First-principles data

Task: estimate the transition-state theory on rev-vdW-DF2//r2SCAN+rVV10 result for MoOCl4 adsorbed on a full inhibitor layer of bis(dimethylamino)dimethylsilane (bound by SiMe2(NMe2)2 → SiC4H12N* + C2H6N*; 1.1 per nm²), less one molecule per cell, on pristine TiN(100) (surface cell area 1.78 nm²) (remark: not checked against measurements; its electronic state is in doubt; with estimated vibrations).
Answer: Arrhenius activation energy Ea,des for desorption of the intact molecule, T = 400 °C 5.37 eV, log10 of the rate coefficient for molecular desorption in s⁻¹ at 250 °C -32.9, log10 of the rate coefficient for molecular desorption in s⁻¹ at 400 °C -21.3 and log10 of the rate coefficient for molecular desorption in s⁻¹ at 550 °C -14.0

Task: estimate the transition-state theory on optB88-vdW//r2SCAN+rVV10 result for tris(acetylacetonato)iridium adsorbed on a full inhibitor layer of (dimethylamino)trimethylsilane (bound by SiMe3(NMe2) + H* → SiC3H9* + C2H7N; 0.7 per nm²) on methylated amorphous SiO₂ with 2.8 Si-CH₃/nm² and 1.4 OH/nm² (model of SiOCH) (surface cell area 1.45 nm²) (remark: not checked against measurements; crowded by its periodic images; one patch of a glass that a learned potential made; the slab may have a lower form; with estimated vibrations).
Answer: Arrhenius activation energy Ea,des for desorption of the intact molecule, T = 250 °C 1.32 eV, log10 of the rate coefficient for molecular desorption in s⁻¹ at 150 °C 3.2, log10 of the rate coefficient for molecular desorption in s⁻¹ at 250 °C 6.2 and log10 of the rate coefficient for molecular desorption in s⁻¹ at 350 °C 8.2

Task: estimate the transition-state theory on ωB97M-V//r2SCAN+rVV10 result for trichloro(cyclopentadienyl)hafnium adsorbed on a full inhibitor layer of acetylacetone (enol) (bound by Hacac + NH2* → C5H7O2* + NH3; 3.4 per nm²) on amorphous Si3N4 with 4.3 NH2 and 4.3 NH per nm² (1.16 nm² cell) (remark: not checked against measurements; one patch of a glass that a learned potential made; the slab has a lower form; with estimated vibrations).
Answer: Arrhenius activation energy Ea,des for desorption of the intact molecule, T = 250 °C 1.15 eV, log10 of the rate coefficient for molecular desorption in s⁻¹ at 150 °C 7.0, log10 of the rate coefficient for molecular desorption in s⁻¹ at 250 °C 9.6 and log10 of the rate coefficient for molecular desorption in s⁻¹ at 350 °C 11.4

Q: What does transition-state theory on HSE06-D3(BJ)//r2SCAN+rVV10 give for MoO2Br2 adsorbed on a full inhibitor layer of acetic acid (bound by AcOH + OH* → C2H3O2* + H2O; 5.4 per nm²) on amorphous Al₂O₃ with 7.2 OH/nm² (surface cell area 1.11 nm²) (remark: not checked against measurements; one patch of a glass that a learned potential made; the reference layer relaxed to a lower form; the slab has a lower form; with estimated vibrations)?
A: The Arrhenius activation energy Ea,des for desorption of the intact molecule, T = 400 °C is 1.00 eV, the log10 of the rate coefficient for molecular desorption in s⁻¹ at 250 °C is 7.9, the log10 of the rate coefficient for molecular desorption in s⁻¹ at 400 °C is 10.1 and the log10 of the rate coefficient for molecular desorption in s⁻¹ at 550 °C is 11.4.

Task: estimate the transition-state theory on rev-vdW-DF2//r2SCAN+rVV10 result for ethanol adsorbed on hydroxylated (1̄11) surface of monoclinic ZrO₂, with 4.5 bridging OH groups per nm² (surface cell area 1.33 nm²) (remark: not checked against measurements; includes a rearrangement of the surface).
Answer: Arrhenius activation energy Ea,des for desorption of the intact molecule, T = 250 °C 1.17 eV, log10 of the rate coefficient for molecular desorption in s⁻¹ at 150 °C 3.2, log10 of the rate coefficient for molecular desorption in s⁻¹ at 250 °C 5.9, log10 of the rate coefficient for molecular desorption in s⁻¹ at 350 °C 7.7 and log10 of the rate coefficient for molecular desorption in s⁻¹ at 450 °C 9.0

Task: estimate the transition-state theory on rev-vdW-DF2//r2SCAN+rVV10 result for MoO2Cl2 adsorbed on a full inhibitor layer of trimethylamine (bound by NMe3 → C3H8N* + ½ H2; 3.3 per nm²) on pristine Mo(110) (surface cell area 1.54 nm²) (remark: not checked against measurements; with estimated vibrations).
Answer: Arrhenius activation energy Ea,des for desorption of the intact molecule, T = 400 °C 4.14 eV, log10 of the rate coefficient for molecular desorption in s⁻¹ at 250 °C -21.8, log10 of the rate coefficient for molecular desorption in s⁻¹ at 400 °C -12.9 and log10 of the rate coefficient for molecular desorption in s⁻¹ at 550 °C -7.2

Task: estimate the transition-state theory on r2SCAN+rVV10 result for (1-ethyl-1,4-cyclohexadiene)(ethylbenzene)ruthenium adsorbed on a full inhibitor layer of pyridine (bound by pyridine → pyridine*; 2.5 per nm²) on bare Ru(0001) (1.57 nm² cell) (remark: not checked against measurements; with estimated vibrations).
Answer: Arrhenius activation energy Ea,des for desorption of the intact molecule, T = 250 °C 0.94 eV, log10 of the frequency factor for molecular desorption in s⁻¹ at 250 °C 19.1, log10 of the rate coefficient for molecular desorption in s⁻¹ at 150 °C 7.9, log10 of the rate coefficient for molecular desorption in s⁻¹ at 250 °C 10.1 and log10 of the rate coefficient for molecular desorption in s⁻¹ at 350 °C 11.5

Q: What does transition-state theory on r2SCAN+rVV10 give for CF3C2H4SH adsorbed on pristine W(110) (surface cell area 1.13 nm²)?
A: The Arrhenius activation energy Ea,des for desorption of the intact molecule, T = 250 °C is 1.92 eV, the log10 of the frequency factor for molecular desorption in s⁻¹ at 250 °C is 18.7, the log10 of the rate coefficient for molecular desorption in s⁻¹ at 150 °C is -4.2, the log10 of the rate coefficient for molecular desorption in s⁻¹ at 250 °C is 0.2, the log10 of the rate coefficient for molecular desorption in s⁻¹ at 350 °C is 3.1 and the log10 of the rate coefficient for molecular desorption in s⁻¹ at 450 °C is 5.2.